DFT results

[hybrid DFT (HSE06)] orthorhombic Ba₂SiS₄ [Ama2, orthorhombic], neutral sulfur-on-silicon antisite defect (S_Si), 28 atoms/cell: mean outward shift of the defect site's first shell of neighbours = 0.116 Å, largest shift of a host atom = 0.546 Å
[DFT (r2SCAN)] orthorhombic Mo₆Nb₅Ti [Immm, orthorhombic], neutral molybdenum vacancy (V_Mo) (next to 7 Nb and 1 Ti), 24 atoms/cell: mean outward shift of the defect site's first shell of neighbours = -0.034 Å, largest shift of a host atom = 0.054 Å
[DFT (r2SCAN)] SrPdAu4 [P-6m2], neutral Pd-on-Au antisite (8-fold site), 36-atom cell: mean outward shift of the defect site's first shell of neighbours = -0.031 Å, largest shift of a host atom = 0.054 Å
[DFT (r2SCAN)] rhombohedral InNi₈Sc₃ [R3m, rhombohedral], neutral nickel vacancy (V_Ni) (site 1 of 4), 36 atoms/cell: mean outward shift of the defect site's first shell of neighbours = -0.025 Å, largest shift of a host atom = 0.032 Å
[DFT (r2SCAN)] hexagonal VYN₂ [P6₃/mmc, hexagonal], neutral yttrium vacancy (Vac_Y), 32 atoms/cell: mean outward shift of the defect site's first shell of neighbours = 0.059 Å, largest shift of a host atom = 0.068 Å
[DFT (r2SCAN)] cubic Ga₂Ti₃N [P4₁32, cubic], neutral gallium vacancy (V_Ga), 24 atoms/cell: mean outward shift of the defect site's first shell of neighbours = -0.013 Å, largest shift of a host atom = 0.163 Å
[DFT (r2SCAN)] Rb2OsO2F4 [C2/m], neutral Rb vacancy, 36-atom cell: mean outward shift of the defect site's first shell of neighbours = 0.049 Å, largest shift of a host atom = 0.202 Å
[DFT (r2SCAN)] tetragonal Pt₂MnTa [P4/mmm, tetragonal], neutral platinum-on-manganese antisite defect (Pt_Mn), 32 atoms/cell: mean outward shift of the defect site's first shell of neighbours = 0.027 Å, largest shift of a host atom = 0.030 Å
[DFT (r2SCAN)] monoclinic Fe₃H₄O₂F₈ [C2/m, monoclinic], neutral oxygen vacancy (V_O), 34 atoms/cell (remark: not the ground state): mean outward shift of the defect site's first shell of neighbours = -0.635 Å, largest shift of a host atom = 0.670 Å
[DFT (PBEsol)] triclinic HgCuF₅ [P1̄, triclinic], neutral mercury-on-copper antisite defect (Hg_Cu), 28 atoms/cell: mean outward shift of the defect site's first shell of neighbours = 0.234 Å, largest shift of a host atom = 0.711 Å
[r2SCAN+rVV10] triclinic ordered MoS₀.₂₅Te₁.₇₅ [P1, triclinic], neutral molybdenum vacancy (V_Mo) (site 2 of 4), 24 atoms/cell: mean outward shift of the defect site's first shell of neighbours = -0.016 Å, largest shift of a host atom = 0.445 Å
[DFT (r2SCAN)] tetragonal Bi₅PtSr₈ [I4̄, tetragonal], neutral strontium vacancy (V_Sr) (3-fold site), 28 atoms/cell: mean outward shift of the defect site's first shell of neighbours = -0.640 Å, largest shift of a host atom = 2.018 Å
[DFT (r2SCAN)] monoclinic Hg₃Cd₄Se₃Te₄ [Cm, monoclinic], neutral tellurium vacancy (V_Te) (site 1 of 4), 42 atoms/cell: mean outward shift of the defect site's first shell of neighbours = -0.411 Å, largest shift of a host atom = 1.043 Å
[hybrid DFT (HSE06)] orthorhombic ZnCa₂O₃ [Immm, orthorhombic], neutral calcium-on-zinc antisite defect (Ca_Zn), 30 atoms/cell: mean outward shift of the defect site's first shell of neighbours = 0.079 Å, largest shift of a host atom = 0.215 Å
[DFT (r2SCAN)] orthorhombic RuMgAs [Pnma, orthorhombic], neutral magnesium-on-ruthenium antisite defect (Mg_Ru), 24 atoms/cell: mean outward shift of the defect site's first shell of neighbours = 0.102 Å, largest shift of a host atom = 0.196 Å
[DFT (r2SCAN)] Pb4Sn2Se5Te [P3m1], neutral Se vacancy (site 5 of 5), 36-atom cell: mean outward shift of the defect site's first shell of neighbours = -0.096 Å, largest shift of a host atom = 0.140 Å
[DFT (r2SCAN)] orthorhombic NiRu₆Ta₅ [Immm, orthorhombic], neutral ruthenium vacancy (V_Ru) (next to 1 Ni, 5 Ru and 7 Ta), 24 atoms/cell: mean outward shift of the defect site's first shell of neighbours = -0.028 Å, largest shift of a host atom = 0.148 Å
[DFT (r2SCAN)] trigonal PbTi₂Ba₃O₉ [P3̄m1, trigonal], neutral oxygen vacancy (V_O) (next to 2 Ti), 30 atoms/cell: mean outward shift of the defect site's first shell of neighbours = -0.007 Å, largest shift of a host atom = 2.608 Å
[r2SCAN+rVV10] monoclinic Mo₃TaSe₆Te₂ [Cm, monoclinic], neutral selenium vacancy (V_Se) (site 3 of 6), 24 atoms/cell: mean outward shift of the defect site's first shell of neighbours = -0.154 Å, largest shift of a host atom = 0.208 Å
[DFT (r2SCAN)] monoclinic ordered PbS₀.₂Te₀.₈ [C2/m, monoclinic], neutral lead vacancy (V_Pb) (site 2 of 3), 30 atoms/cell: mean outward shift of the defect site's first shell of neighbours = 0.145 Å, largest shift of a host atom = 0.304 Å
[DFT (r2SCAN)] tetragonal CoRuLaB₂ [I4̄m2, tetragonal], neutral boron vacancy (V_B), 25 atoms/cell: mean outward shift of the defect site's first shell of neighbours = -0.043 Å, largest shift of a host atom = 0.216 Å
[DFT (r2SCAN)] YScAgCu [P4mm], neutral Sc vacancy, 32-atom cell: mean outward shift of the defect site's first shell of neighbours = 0.089 Å, largest shift of a host atom = 2.521 Å
[r2SCAN+D3(BJ)] trigonal Hf₃Se₂Te₄ [P3m1, trigonal], neutral hafnium vacancy (V_Hf) (site 2 of 3), 36 atoms/cell: mean outward shift of the defect site's first shell of neighbours = -0.007 Å, largest shift of a host atom = 0.102 Å
[DFT (r2SCAN)] cubic AlCr [Fd3̄m, cubic], neutral chromium vacancy (V_Cr), 32 atoms/cell: mean outward shift of the defect site's first shell of neighbours = -0.060 Å, largest shift of a host atom = 0.146 Å